{"formula": "DyAgTe2", "sg": "P-421m", "case": "start: r²SCAN", "xc": "GW (G0W0 from r²SCAN)", "remark": "4f levels left out", "computed Eg [eV]": 1.67}
{"formula": "Mg8Hg3OsS12", "sg": "P1", "xc": "r2SCAN", "formation enthalpy [eV/atom]": -1.03}
{"formula": "LaSnO(201) surface", "sg": "P4/nmm", "xc": "PBEsol", "E_surf [J/m²]": 0.73}
{"formula": "Ba3Ta2O7", "sg": "I4/mmm", "xc": "r²SCAN+rVV10", "remark": "metallic, and in good metals electrons carry most of the heat", "Debye average elastic wave velocity (vm) [km s⁻¹]": 3.27, "highest acoustic velocity v_max over all propagation directions [km s⁻¹]": 6.18, "minimum sound velocity over all directions [km s⁻¹]": 2.45, "polycrystalline acoustic impedance [MRayl]": 45.4, "κ_min (Cahill, 300 K) [W/m-K]": 0.93}
{"formula": "Rb2Bi4Se7", "sg": "P2_1/m", "xc": "r²SCAN+rVV10", "formation enthalpy [eV/atom]": -0.74}
{"formula": "Ga2Ge2O7(110) surface", "sg": "C2/c", "xc": "r2SCAN", "E_surf [J/m²]": 1.11}
{"formula": "MgSnO3(10-14) surface", "sg": "R32", "xc": "r2SCAN", "E_surf [J/m²]": 1.76}
{"formula": "Nd11Ni4In9", "sg": "Cmmm", "case": "neutral Ni vacancy, Ni-rich", "xc": "r2SCAN", "ΔEf [eV]": 0.61}
{"formula": "Ba2BiInSe5", "sg": "Cmc2_1", "xc": "HSE06", "computed min. direct gap [eV]": 2.15, "computed SOC-corrected band gap [eV]": 1.68, "ρ_calc [g/cm^3]": 5.92, "energy relative to the most stable decomposition products [meV/atom]": -14, "experiment": "band gap = 1.4 eV, density = 6.049 g/cm³ (single crystal, 293 K, X-ray density, single-crystal X-ray diffraction)"}
{"formula": "Ti3Cu4Al2", "sg": "P-3m1", "xc": "r2SCAN", "computed Eg [eV]": 0.00}
{"formula": "LiScGeO4", "sg": "Pnma", "xc": "r²SCAN+rVV10", "computed Eg [eV]": 4.76}
{"formula": "Zn4O(AsO4)2", "sg": "P21/c", "xc": "r2SCAN", "ρ_calc [g/cm^3]": 5.15, "energy relative to the most stable decomposition products [meV/atom]": 0, "cohesion energy [eV/atom]": 4.02}
{"formula": "SrPd2In5", "sg": "Immm", "xc": "r2SCAN", "formation enthalpy [eV/atom]": -0.56}
{"formula": "CaMg7Zn24O32", "sg": "P1", "xc": "r²SCANh", "ρ_calc [g/cm^3]": 5.01, "energy relative to the most stable decomposition products [meV/atom]": 34}
{"formula": "Zn2PN3", "sg": "Cmc21", "xc": "a calculation of effective masses (r²SCAN on HSE06's structure, without spin-orbit coupling)", "vertical energy spacing from the valence band edge to the next band below [eV]": 0.79}
{"formula": "Zn2HfO4", "sg": "P4_122", "xc": "the study of doping limits (r²SCAN, against HSE06's band edges)", "EF − EV at the p-type doping limit [eV]": 1.85, "EC − EF at the n-type doping limit [eV]": 0.72}
{"formula": "AlGeTe", "sg": "R-3m", "xc": "DD-RSH-CAM with spin-orbit coupling", "computed excess of the smallest direct bandgap over the fundamental bandgap at the DD-RSH-CAM level [eV]": 0.00}
{"formula": "wolframite-type InNbO4", "xc": "r2SCAN", "Wulff shape elongation": 1.3, "flatness of the equilibrium crystal habit": 1.16, "Wulff area fraction of the main facet family [%]": 36, "average surface energy of the equilibrium crystal shape [J/m²]": 1.08, "E_form (5 nm NP) [eV/atom]": -2.410, "particle sphericity from the Wulff construction": 0.907}
{"formula": "MgAg4In", "sg": "C2/m", "xc": "r2SCAN", "average vacancy-set energy [eV]": 0.57}
{"formula": "YbSi3", "sg": "I4/mmm", "case": "(101) surface", "xc": "r2SCAN", "E_surf [J/m²]": 1.07}
{"formula": "ScGeSi", "sg": "Cmcm", "xc": "a learned potential, on slabs that it relaxed and DFT didn't", "weighted surface energy ⟨γ⟩ from the Wulff construction (slabs optimised with an ML potential, not with DFT) [J/m²]": 1.35, "fractional contribution of the dominant facet family to the Wulff surface area, using MLFF-relaxed rather than DFT-relaxed slabs [%]": 29, "equilibrium crystal shape (ECS) flatness (slabs relaxed by ML potential, not DFT)": 1.078, "Wulff shape elongation (MLIP-relaxed slabs, no DFT relaxation)": 1.02, "ECS sphericity from MLFF-relaxed slabs without DFT relaxation": 0.96}
{"formula": "Mg2GeSe4", "sg": "Pnma", "xc": "r2SCAN", "ρ_calc [g/cm^3]": 4.33, "energy relative to the most stable decomposition products [meV/atom]": -14, "cohesion energy [eV/atom]": 3.48}
{"formula": "Cu16Mo7O32Te", "sg": "I222", "xc": "r²SCANh", "computed Eg [eV]": 1.45}
{"formula": "Re2RhPt8", "sg": "C2/m", "xc": "r2SCAN", "formation enthalpy [eV/atom]": -0.12}
{"formula": "Ca8Mn15NiSb16", "sg": "Cm", "xc": "r²SCAN+rVV10", "remark": "the magnetic order is undecided", "maximum on-site magnetic moment [μB]": 4.20, "μ0M [T]": 0.07, "absolute DOS spin polarization at EF [%]": 23, "energy gain of the FM state over the most stable alternative spin configuration [meV per magnetic atom]": -196}
{"formula": "beta-MoB(150) surface", "xc": "r2SCAN", "E_surf [J/m²]": 3.03}
{"formula": "Tb2Te3(010) surface", "sg": "Fddd", "xc": "band alignment in G0W0 (on r²SCAN's bands)", "remark": "4f levels left out", "G₀W₀ ionisation potential (IP) [eV]": 5.93, "one-shot GW electron affinity at the most stable facet [eV]": 4.32}
{"formula": "AgMg2GaTe4", "sg": "I-42m", "xc": "HSE06+D3", "volume [Å^3/atom]": 30.6}
{"formula": "InGe2Sb", "sg": "I-42d", "xc": "PBEsol", "ρ_calc [g/cm^3]": 5.49, "energy relative to the most stable decomposition products [meV/atom]": 153, "total density of states (TDOS) at EF [per eV per atom]": 0.05}
{"formula": "Cu3Ga3Te4Se2", "sg": "C2", "case": "Ni on Cu's site", "xc": "the study of a defect in HSE06 (with r²SCAN+rVV10's lattice and size correction)", "depth of the defect donor level from the conduction band edge (HSE06 hybrid functional) [eV]": 1.31, "HSE06 depth of the defect's deepest level from the nearer band edge [eV]": 0.09}
{"formula": "Nb4Sn3", "sg": "I4/mmm", "case": "(001) surface", "xc": "r2SCAN", "work function [eV]": 4.51}
{"formula": "K2NaInAs2", "sg": "Ibam", "xc": "HSE06", "computed min. direct gap [eV]": 1.42}